DFT results

According to r2SCAN+SOC, tetragonal Rh2ScSi(100) (space group I4/mmm) (d_slab = 8.2 Å) has an E_vac − E_F of 3.9 eV. At the HSE06 level, triclinic MnVS4 (space group P-1) (remark: doubtful: the run may have ended in a false, metastable or unconverged electronic or spin state) shows a DOS near E_F (about ±0.4 eV) of 0.193 states/eV per atom, a spin polarization near E_F of 84.92 % and a largest local magnetic moment (spin contribution) of 3.476 Bohr magnetons.